Task: estimate the DFT-PBEsol result for La<sub>3</sub>Zn<sub>8</sub>In<sub>3</sub> (C2/m).
Answer: density of states within about 0.4 eV of the Fermi energy 0.533 states/eV per atom

Q: What does MACE-MPA-0 (machine-learned potential) give for a neutral Al-on-In antisite in In2Al3N5 (I-4m2) (50-atom cell, from the pure elements)?
A: The ΔE<sub>f</sub> is -2.9 eV.